Simulation summary

Compound  Case  Method  Remark  Result
the reaction Mo(cyclo[CCHCHCHCHCH])* → Mo* + cyclo[CCHCHCHCHCH]* on Mo(321) precovered with 7.2 C per nm²  1.11 nm² cell  harmonic transition-state theory on r2SCAN+rVV10//rev-vdW-DF2  the same calculation in rev-vdW-DF2 missed its lab check on clean surfaces' barriers; the surface itself rearranges; the layer rearranges into a higher form than its reference, and a lower one may exist; the barrier may be far too high, as the path may not begin at the reactant's lowest pose  200 °C forward rate constant, log10(k/s⁻¹) -2.4; 300 °C forward rate constant, log10(k/s⁻¹) 0.5; 400 °C forward rate constant, log10(k/s⁻¹) 2.5; log10 of the reverse reaction rate per site in s⁻¹ at unit coverages and 300 °C -2.1
reaction Ru(cymene)(tmm)* + O* → Ru(cyclo[C(CH(CH3)2)CHCHC(CH2)CHCH])(tmm)* + OH* on Ru(0001)  cymene: p-cymene, tmm: trimethylenemethane  harmonic transition-state theory on r2SCAN+rVV10//rev-vdW-DF2  the same calculation in rev-vdW-DF2 missed its lab check on barriers  log10 of the forward rate constant in s⁻¹ at 200 °C, per site at unit coverages -1.8; log10 of the forward rate constant in s⁻¹ at 300 °C, per site at unit coverages 0.7; log10 of the forward rate constant in s⁻¹ at 400 °C, per site at unit coverages 2.5; log10 of the reverse reaction rate per site in s⁻¹ at unit coverages and 300 °C -24.9
*SiH4 → *SiH3 + *H on Rh(111) predosed with silicon to 9.9 atoms nm⁻²  supercell area of 1.01 nm²  harmonic transition-state theory on optB88-vdW//rev-vdW-DF2  the same calculation in rev-vdW-DF2 missed its lab check on clean surfaces' barriers  200 °C forward rate constant, log10(k/s⁻¹) 7.8; 300 °C forward rate constant, log10(k/s⁻¹) 8.4; 400 °C forward rate constant, log10(k/s⁻¹) 8.9; log10 of the reverse reaction rate per site in s⁻¹ at unit coverages and 300 °C 1.6; reactive sticking coefficient at 300 °C (log10) -2.9
H-elimination step cyclo[CH2CH2CH2CHCH]* → cyclo[CH2CH2CHCHCH]* + H* on an Ir(211) slab  -  harmonic transition-state theory on RPBE//rev-vdW-DF2  -  200 °C forward rate constant, log10(k/s⁻¹) 11.1; 300 °C forward rate constant, log10(k/s⁻¹) 11.5; 400 °C forward rate constant, log10(k/s⁻¹) 11.8; log10 of the reverse reaction rate per site in s⁻¹ at unit coverages and 300 °C 5.7; reactive sticking coefficient at 300 °C (log10) 0.0
Co/Si-terminated CoSi(100): SiI2OC(CH3)(CHC(CH3)(O))* -> acac* + SiI2*  acac: acetylacetonate  harmonic transition-state theory on r2SCAN+rVV10//rev-vdW-DF2  the same calculation in rev-vdW-DF2 missed its lab check on barriers; an adsorbate has partly split; the barrier may be too low, as DFT didn't follow the whole path; the slab's lower magnetic state isn't used  200 °C forward rate constant, log10(k/s⁻¹) 5.1; 300 °C forward rate constant, log10(k/s⁻¹) 6.3; 400 °C forward rate constant, log10(k/s⁻¹) 7.2
the reaction AlH(CH3)2Cl* → AlH(CH3)2* + Cl* on Al/Sc-terminated Al3Sc(111)  -  harmonic transition-state theory on RPBE//rev-vdW-DF2  no saddle, as the path falls straight to the products  200 °C forward rate constant, log10(k/s⁻¹) 8.9; 300 °C forward rate constant, log10(k/s⁻¹) 9.4; 400 °C forward rate constant, log10(k/s⁻¹) 9.8; log10 of the reverse reaction rate per site in s⁻¹ at unit coverages and 300 °C 9.2
decomposition of chemisorbed or physisorbed CH3C(C)CH3 to surface-bound CH3C(C)CH2 and H on Al/Ni-terminated NiAl(110)  -  harmonic transition-state theory on RPBE//rev-vdW-DF2  the surface itself rearranges  200 °C forward rate constant, log10(k/s⁻¹) -1.5; 300 °C forward rate constant, log10(k/s⁻¹) 0.7; 400 °C forward rate constant, log10(k/s⁻¹) 2.3; log10 of the reverse reaction rate per site in s⁻¹ at unit coverages and 300 °C 7.4
Al(N(CH3)2)2Cl* → Al(N(CH3)2)Cl* + N(CH3)2* on the Al-terminated Al3Ti(110) surface  -  harmonic transition-state theory on RPBE//rev-vdW-DF2  -  200 °C forward rate constant, log10(k/s⁻¹) 4.5; 300 °C forward rate constant, log10(k/s⁻¹) 6.1; 400 °C forward rate constant, log10(k/s⁻¹) 7.2; log10 of the reverse reaction rate per site in s⁻¹ at unit coverages and 300 °C 3.9; reactive sticking coefficient at 300 °C (log10) -2.9
TiNBr2 + H → TiNBr + HBr reaction with all species adsorbed on N/Ti-terminated TiN(100)  -  harmonic transition-state theory on RPBE//rev-vdW-DF2  freeing the products takes more than this barrier; only an estimate, as no saddle converged; a reactant or product has no intact minimum  log10 of the forward rate constant in s⁻¹ at 200 °C, per site at unit coverages -9.3; log10 of the forward rate constant in s⁻¹ at 300 °C, per site at unit coverages -5.2; log10 of the forward rate constant in s⁻¹ at 400 °C, per site at unit coverages -2.3
Nb(CH3)3Cl2* → Nb(CH3)2Cl2* + CH3* on Si-terminated NbSi2(10-12)  -  harmonic transition-state theory on r2SCAN+rVV10//rev-vdW-DF2  the same calculation in rev-vdW-DF2 missed its lab check on barriers  200 °C forward rate constant, log10(k/s⁻¹) 11.3; 300 °C forward rate constant, log10(k/s⁻¹) 11.7; 400 °C forward rate constant, log10(k/s⁻¹) 11.9; reactive sticking coefficient at 300 °C (log10) 0.0
the reaction SiH2Br* → SiH2* + Br* on Si-terminated C49-TiSi2(021) (axes a < c < b)  -  harmonic transition-state theory on r2SCAN+rVV10//rev-vdW-DF2  the same calculation in rev-vdW-DF2 missed its lab check on barriers  200 °C forward rate constant, log10(k/s⁻¹) 6.2; 300 °C forward rate constant, log10(k/s⁻¹) 7.3; 400 °C forward rate constant, log10(k/s⁻¹) 8.1; log10 of the reverse reaction rate per site in s⁻¹ at unit coverages and 300 °C 2.7
SiH2I* → SiH2* + I* on the Si-terminated NiSi2(111) surface  -  harmonic transition-state theory on optB88-vdW//rev-vdW-DF2  the same calculation in rev-vdW-DF2 missed its lab check on barriers; no saddle, as the path falls straight to the products  200 °C forward rate constant, log10(k/s⁻¹) 7.2; 300 °C forward rate constant, log10(k/s⁻¹) 8.1; 400 °C forward rate constant, log10(k/s⁻¹) 8.7; log10 of the reverse reaction rate per site in s⁻¹ at unit coverages and 300 °C 7.5